Computed values

| formula | space group | case | functional | adsorption energy of whole H2O in RPBE [eV] |
|---|---|---|---|---|
| tetragonal PtTaW<sub>2</sub> | P4/nmm | (001) face | RPBE | -0.18 |
| rhombohedral ordered ScAs<sub>0.5</sub>P<sub>0.5</sub> | R-3m | (10-14) face | RPBE | -0.48 |
| Ti2GeSi3 | Pmma | (001) surface | RPBE | -0.06 |
| rhombohedral Al<sub>3</sub>Ni<sub>4</sub>Si | R3 | (21-31) face | RPBE | -0.34 |
| Rb2MgAlGe2 | P-4m2 | (001) surface | RPBE | -0.41 |
| hexagonal FeMn<sub>2</sub>N<sub>3</sub> | P6<sub>3</sub>/mmc | (0001) face | RPBE | -0.16 |
| LaGa6 | C2/m | (201) surface | RPBE | -0.48 |
| trigonal Ga<sub>3</sub>Ni<sub>2</sub> | P-3m1 | (01-11) face | RPBE | -0.16 |